| Crystal | Symmetry | Theory | Reflectivity (450 nm) [%] | Reflectivity (550 nm) [%] | Reflectivity (633 nm) [%] | Reflectivity (650 nm) [%] |
|---|---|---|---|---|---|---|
| Mg$_{5}$AuIn | P4/mmm, tetragonal | r²SCAN | 75 | 68 | 73 | 72 |
| Ba$_{2}$Au$_{4}$In$_{3}$Bi | P-4m2, tetragonal | r²SCAN | 60 | 63 | 66 | 66 |
| Y2ScIn2 | P4/mbm | r²SCAN | 38 | 40 | 49 | 52 |
| Co$_{6}$AlSi | P4/mmm, tetragonal | r²SCAN | 48 | 67 | 64 | 63 |
| ZrMoP | Pnma, orthorhombic | r²SCAN | 50 | 52 | 47 | 47 |
| Ti$_{4}$AlC$_{2}$P | P-6m2, hexagonal | r²SCAN | 47 | 46 | 47 | 48 |
| Ba$_{2}$CaMg | P4mm, tetragonal | r²SCAN | 49 | 57 | 62 | 63 |
| Nb$_{4}$ZnC$_{2}$Sb | P-6m2, hexagonal | r²SCAN | 50 | 52 | 55 | 56 |
| K$_{2}$SrInAs$_{2}$ | Pmc2$_{1}$, orthorhombic | r2SCAN+rVV10 | 30 | 33 | 29 | 28 |
| Sc2Pt4AlSn | Amm2 | r²SCAN | 45 | 49 | 53 | 53 |
| Hf2Mo3Al4 | Fmmm | r²SCAN | 58 | 55 | 57 | 57 |
| Y$_{2}$RhAl | P2$_{1}$/m, monoclinic | r²SCAN | 47 | 55 | 61 | 62 |
| Ti2NbP2 | P4/mbm | r²SCAN | 46 | 49 | 52 | 53 |
| Mg$_{2}$Ru$_{12}$P$_{7}$ | P-6, hexagonal | r²SCAN | 53 | 52 | 52 | 52 |
| CaRh$_{2}$SiP | I4mm, tetragonal | r²SCAN | 36 | 51 | 53 | 54 |
| HfCrAl$_{6}$ | P4/mmm, tetragonal | r²SCAN | 55 | 57 | 58 | 58 |
| Ti$_{3}$Ru$_{2}$Au | P4/mmm, tetragonal | r²SCAN | 53 | 52 | 55 | 55 |
| BaPdSb2 | Cmcm | r2SCAN+rVV10 | 39 | 43 | 51 | 52 |
| Zr$_{2}$IrZn | P2$_{1}$/m, monoclinic | r²SCAN | 45 | 51 | 55 | 55 |
| CrNi$_{2}$B$_{4}$ | Immm, orthorhombic | r²SCAN | 48 | 51 | 52 | 52 |
| InSnSe$_{2}$ | R-3m, rhombohedral | r2SCAN+rVV10 | 56 | 48 | 47 | 46 |
| La3Au2Zn4 | C2/m | r²SCAN | 52 | 64 | 67 | 68 |
| Mg5Pd2Sn2 | Cmce | r²SCAN | 69 | 69 | 74 | 75 |
| Pt$_{2}$ZnAl | I4/mmm, tetragonal | r²SCAN | 43 | 49 | 58 | 59 |